First-principles data

r2SCAN run on Σ5(100) twist grain boundary in Mo (structure 2) with a vacancy at the compressed site finished: E_seg per defect = -2.06 eV, interfacial energy of the grain boundary = 2.89 J m⁻², excess volume V_ex = 0.336 angstrom, resistance-area product = 1.078 fΩ m²
r2SCAN run on a Σ17(223) grain boundary in Cu with Si in hole 1 and Si in hole 2 finished: E_seg per defect = -0.0566 eV, interfacial energy of the grain boundary = 0.651 J m⁻², excess volume V_ex = 1.02 angstrom, resistance-area product = 0.3773 fΩ m²
r2SCAN (VASP, on a learned potential's structure, mesh ang: 32) run on a Σ5(310) grain boundary in Mo with O in hole 1 finished: E_seg per defect = -1.81 eV
r2SCAN run on (11-21) boundary between ruthenium grains with C inserted in cavity 1 and B in cavity 2 finished: E_seg per defect = -0.418 eV, interfacial energy of the grain boundary = 0.381 J m⁻², excess volume V_ex = 0.655 angstrom, resistance-area product = 0.947 fΩ m²
PET-MAD (a learned potential) run on Σ13(510) grain boundary in Mo with C in hole 1 and C in hole 2 and C in hole 3 finished: E_seg per defect = -1.45 eV, interfacial energy of the grain boundary = -1.07 J m⁻², excess volume V_ex = 0.497 angstrom
r2SCAN (our DFT code, relaxing) run on (110) twist boundary (Σ = 3) of copper with S occupying the spacious Cu site finished: E_seg per defect = -0.613 eV, excess volume V_ex = 0.864 angstrom
r2SCAN run on a (10-11) grain boundary in Ru with C in hole 2 and C in hole 3 finished: E_seg per defect = -0.444 eV, interfacial energy of the grain boundary = -0.507 J m⁻², excess volume V_ex = 0.908 angstrom, resistance-area product = 0.8874 fΩ m²
PET-MAD (a learned potential) run on Σ5(210) Cu grain boundary with O at interstitial sites 1 and 2 finished: E_seg per defect = -1.14 eV, interfacial energy of the grain boundary = -1.58 J m⁻², excess volume V_ex = 2.05 angstrom
r2SCAN run on second variant of the (20-23) grain boundary in ruthenium with one oxygen atom in each of interstices 1, 2 and 3 finished: E_seg per defect = -2.28 eV, interfacial energy of the grain boundary = -1.69 J m⁻², excess volume V_ex = 0.988 angstrom, resistance-area product = 1.058 fΩ m²
PET-MAD (a learned potential) run on Σ3(111) grain boundary in Cu with C at interstitial site 1 and substitutional O at the loose site, in a 6-fold supercell finished: E_seg per defect = -0.23 eV, interfacial energy of the grain boundary = -0.192 J m⁻², excess volume V_ex = 0.461 angstrom
PET-MAD (a learned potential) run on a (10-11) grain boundary in Ru with S for its roomy atom and S for its tight atom, in a 2-fold cell finished: E_seg per defect = -0.314 eV, interfacial energy of the grain boundary = 0.0171 J m⁻², excess volume V_ex = 1.13 angstrom
PET-MAD (a learned potential) run on a (10-15) grain boundary in Ru, second form, with its tight atom taken out finished: E_seg per defect = -0.732 eV, interfacial energy of the grain boundary = 2.41 J m⁻², excess volume V_ex = 0.390 angstrom
PET-MAD (a learned potential) run on Σ5(310) Mo grain boundary with S at interstitial sites 1 and 2 finished: E_seg per defect = -2.13 eV, excess volume V_ex = 1.78 angstrom
PET-MAD (a learned potential) run on (10-11) grain boundary in ruthenium where C occupies void 2 and S replaces the host atom at the compressed site finished: E_seg per defect = 0.0813 eV, interfacial energy of the grain boundary = 0.596 J m⁻², excess volume V_ex = 1.19 angstrom
r2SCAN run on Mo Σ3(112) GB with interstitial O at site 1 and S substituting for Mo at the loose and tight sites in a 6× supercell finished: E_seg per defect = -1.40 eV, interfacial energy of the grain boundary = -0.244 J m⁻², excess volume V_ex = 0.572 angstrom, resistance-area product = 0.9916 fΩ m²
r2SCAN (our DFT code, on a learned potential's structure, mesh ang: 32) run on (20-23) GB in ruthenium decorated with S in void 1, O in void 2 and another O in place of the tightly packed Ru atom finished: E_seg per defect = -1.84 eV, interfacial energy of the grain boundary = -1.08 J m⁻²
r2SCAN (VASP, on a learned potential's structure, mesh ang: 24) run on a Σ5(210) grain boundary in Cu with C in hole 1 and C in hole 2, in a 2-fold cell finished: E_seg per defect = -1.39 eV, interfacial energy of the grain boundary = -0.533 J m⁻²
PET-MAD (a learned potential) run on a Σ5(310) grain boundary in Cu with C in hole 2 and S for its roomy atom and its tight atom taken out finished: E_seg per defect = -0.607 eV, interfacial energy of the grain boundary = 0.442 J m⁻², excess volume V_ex = 1.39 angstrom
PET-MAD (a learned potential) run on Cl-doped Ir Σ5(210) grain boundary (substitution at the loose site) finished: E_seg per defect = -1.86 eV, excess volume V_ex = 1.61 angstrom
PET-MAD (a learned potential) run on a Σ9(114) grain boundary in Mo with C in hole 1 and C in hole 2 and C for its roomy atom and S for its tight atom finished: E_seg per defect = -0.817 eV, excess volume V_ex = 1.78 angstrom
PET-MAD (a learned potential, grain ang: 18, relaxed ang: 13) run on Σ17(410) grain boundary in Cu with vacancies at both the loose site and the tight site finished: E_seg per defect = -0.335 eV, excess volume V_ex = 0.829 angstrom
PET-MAD (a learned potential) run on a Σ13(320) grain boundary in Cu with S in hole 1 and O for its roomy atom, in a 2-fold cell finished: E_seg per defect = -0.5 eV, excess volume V_ex = 0.883 angstrom
PET-MAD (a learned potential) run on Σ5(310) CSL boundary in Ir decorated with C at interstice no. 1 finished: E_seg per defect = -1.60 eV, interfacial energy of the grain boundary = 0.447 J m⁻², excess volume V_ex = 0.580 angstrom
PET-MAD (a learned potential) run on a Σ3(112) grain boundary in Ir with Si for its tight atom finished: E_seg per defect = 0.182 eV, interfacial energy of the grain boundary = 1.00 J m⁻², excess volume V_ex = 0.840 angstrom